First-principles data

crystal, space group, system, functional, remark, result
monoclinic Co₂Ti₂SiGe, Pm, Pm order with 42% unlike pairs, r²SCAN, -, density of states within about 0.4 eV of the Fermi level 0.708 states/eV per atom; energy relative to the Pmc21 order with 25% unlike pairs 0.002 meV/atom
gadolinium gallium garnet (Gd₃Ga₅O₁₂), -, -, mTASK, -, largest spin moment on one atom 6.774 μB
orthorhombic Pd₃Co, Cmmm, -, LDA, -, volume 13.3 Å³ per atom
orthorhombic Ga₇N₃As₃Sb, Imm2, +1% uniaxial strain along [100], r²SCAN, -, longest distance from As to its first shell of neighbours 2.394 Å; mean transverse strain -0.257 %
tetragonal TiAg₂MgSe₄, I4̄, -, PBEsol, -, elastic Debye temperature 161.4 K
NaAuTe2, C2/m, -1% biaxial strain in the (001) plane, WC, doubtful: it relaxed to a cell whose proportions differ from the given one's by over 8%, volume 30.5 Å³ per atom
orthorhombic TlCs₄Sb₃, Pmm2, -, PBEsol, -, formation energy -0.38 eV per atom
tetragonal FeSc₂Mg, P4/mmm, +1% biaxial strain in the (001) plane, PBEsol, -, volume 19.0 Å³ per atom
hexagonal GaNi₂Na, P6₃/mmc, -, PBEsol, -, elastic constant C33 47.02 GPa; elastic constant C44 7.15 GPa; Poisson's ratio (Hill average) 0.269
Lu3Si, Pm-3m, -, HSE06, -, calculated band gap 0.00 eV
tetragonal AlCoIrMn, P4/nmm, +0.8% uniaxial strain along [001], HSE06, -, density of states within about 0.2 eV of the Fermi level 0.407 states/eV per atom; spin polarisation near the Fermi level -26.67 %; largest spin moment on one atom 3.804 μB
MgTiPd4, Cmmm, -, SevenNet-0 (machine-learned potential), doubtful: it relaxed to a cell whose proportions differ from the given one's by over 8%, bulk modulus 139 GPa
tetragonal AlCuMg₂Te₄, I4̄2m, -, r²SCAN, -, volume 30.5 Å³ per atom
monoclinic Sn₆Ni₃CoY, Cm, -1% biaxial strain in the (001) plane, PBEsol+DMFT, -, largest lasting moment of a d shell in the paramagnet 0.134 μB; largest instantaneous moment of a d shell 1.338 μB; mass enhancement of the quasiparticles 1.171
Co2PdSe4, P1, P1 order, r²SCAN, -, volume 17.5 Å³ per atom
tetragonal NiCo₂W, P4/mmm, -, PBEsol, -, formation energy -0.07 eV per atom